Simulation summary

Within LDA, a film with its surfaces parallel to the (110) planes of YScAuAg (t ≈ 10 Å, outermost Ag atoms replaced with Cu) is found to have a density of states within about 0.2 eV of the Fermi level of 0.881 states/eV per atom.
tetragonal Ni2AuSn in #139 was studied in PET-OMat-S (machine-learned potential), where its bulk modulus equals 145 GPa.
tetragonal HfFe2Al in #123 was studied in SevenNet-0 (machine-learned potential), where its shear modulus (Hill average) equals 50.35 GPa, its Young's modulus (Hill average) equals 135.0 GPa, its elastic constant C11 equals 245.0 GPa, its elastic constant C12 equals 156.2 GPa, its elastic constant C13 equals 116.9 GPa and its elastic constant C33 equals 128.6 GPa.
the tetragonal MgSc3Au2 (101) surface in #123 (film thickness 13.0 Å) was studied in optB88-vdW, where its theoretical band gap equals 0.00 eV.
Within r2SCAN, orthorhombic RbLiH2Cl4 in #23 is found to have a bulk modulus of 15 GPa.
the monoclinic Ir2Al8Ge (010) surface in #12 (film thickness 21.4 Å) was studied in HSE06 (remark: doubtful: it includes the strain energy of another functional's geometry), where its surface energy equals 1.40 J/m2.
The (11-20) surface of CaAu2AgZn2 in P-3m1 (8.9 Å film) was studied in HSE12s, where its work function equals 3.87 eV.
Within r2SCAN, a sheet of Sc2SbAsSTe5 (remark: doubtful) is found to have an electron affinity of 4.66 eV.
Within r2SCAN, the trigonal CaIr2O6 (11-20) surface in #162 (film thickness 10.5 Å) is found to have a mean distance to the nearest neighbour of 1.953 Å, a distance between the film's outermost nuclei of 9.708 Å and a shortest distance between two atoms of 1.793 Å.
Within PBEsol, a (10-10) film of Ta2Fe3Co (about 12 Å thick (on the ordered crystal's own axes), with Mn for the outermost Fe) is found to have a mean distance to the nearest neighbour of 2.435 Å, a height between the outermost atoms of 11.14 Å and a distance from a replaced site to the nearest atom of the rest of the film of 2.409 Å.
Within PET-OMAD-S (machine-learned potential), tetragonal Mo4BSi in #124 is found to have a formation energy of -0.35 eV/atom.
monoclinic InHBr in #12 was studied in PBEsol, where its formation energy equals -0.44 eV/atom.
Nb substituting for Ta (site 3 of 4) in Ta4V2C3 in P3m1 (1 in 16) was studied in HSE06, where its density of states within about 0.4 eV of the Fermi level equals 0.272 states/eV per atom.
the trigonal BaCa2Br6 (11-20) surface in #162 (film thickness 3.7 Å) was studied in r²SCAN+D3(BJ)+SOC, where its theoretical smallest direct gap equals 4.838 eV.
Ta_Cu in θ-Al2Cu in #140 (with 12.5% tantalum) was studied in r2SCAN, where its density of states within about 0.4 eV of the Fermi level equals 0.354 states/eV per atom.
Co_Ni (site 1 of 2) in rhombohedral MgNi2IrO6 in #146 (1 of 8 replaced) was studied in r²SCAN+rVV10, where its theoretical gap between filled and empty levels equals 0.000 eV.
the monoclinic Sc6Se5 (110) surface in #12 (film thickness 10.8 Å) was studied in r²SCAN+rVV10, where its work function equals 3.05 eV.
the tetragonal V8Ir (110) surface in #139 (film thickness 18.8 Å) was studied in optPBE-vdW, where its work function equals 4.88 eV.
the orthorhombic PdNi2B (001) surface in #63 (film thickness 13.3 Å) was studied in optB88-vdW, where its density of states within about 0.2 eV of the Fermi level equals 0.621 states/eV per atom.
rhombohedral ZnAlAsSe in #160 was studied in TASK, where its hole mass (harmonic mean over directions) equals 0.327 m_e.
the rhombohedral KBiSeTe (11-20) surface in #160 (film thickness 10.9 Å) was studied in LDA, where its electron affinity equals 3.56 eV.
In substituting for Sn (site 4 of 5) in AuCu6Sn5 in Pm (1 in 10) was studied in r2SCAN, where its lattice constant a equals 4.096 Å, its lattice constant b equals 5.019 Å, its lattice constant c equals 10.72 Å, its mean distance from the doped site to its 6 nearest neighbours equals 2.685 Å and its change in volume per atom equals -0.172 %.
Within LDA, the MnP-type rhodium monoarsenide (100) surface (film thickness 14.1 Å) is found to have a density of states within about 0.2 eV of the Fermi level of 0.580 states/eV per atom.
Within r2SCAN, monoclinic TaNb4N5 in #8 is found to have a formation energy of -1.38 eV/atom.